compound	symmetry	theory	E_coh/V (AFQMC) [eV/Å³]
SrBe3O4	P-62c	derived from r2SCAN and from AFQMC on cohesion (with the RPA's size correction)	0.584
Li3SbO4	P2/c	derived from r2SCAN and from AFQMC on cohesion (with the RPA's size correction)	0.465